DFT results

[PBE] Sr3HfTa2O9 (Cmmm) (remark: doubtful: it includes the strain energy of another functional's geometry): formation energy from the elements = -3.1 eV/atom
[revPBE] corundum-type Ti2O3 (remark: doubtful: it includes the strain energy of another functional's geometry): formation energy from the elements = -2.8 eV/atom [observed: formation enthalpy -1518 kJ/mol (298 K)]
[PBEsol] cubic SrF2: formation energy from the elements = -4.0 eV/atom [observed: formation enthalpy -1216.3 kJ/mol (298 K)]
[MACE-MPA-0 (machine-learned potential)] orthorhombic Cd1 O2 Zn1 (#47): formation energy from the elements = -1.3 eV/atom
[r2SCAN+D3(BJ)-ATM+SOC] monoclinic S2 Se2 Sn1 Ta1 (#6) (remark: doubtful: it includes the strain energy of another functional's geometry): formation energy from the elements = -0.7 eV/atom
[MACE-MPA-0 (machine-learned potential)] orthorhombic Al1 As1 Ga1 P1 (#26): formation energy from the elements = -0.5 eV/atom
[vdW-DF-cx] triclinic Hf1 O8 Ti1 Zr2 (#2) (remark: doubtful: it includes the strain energy of another functional's geometry): formation energy from the elements = -3.5 eV/atom
[SevenNet-0 (machine-learned potential)] tetragonal La1 Rh1 Si3 (#107): formation energy from the elements = -0.9 eV/atom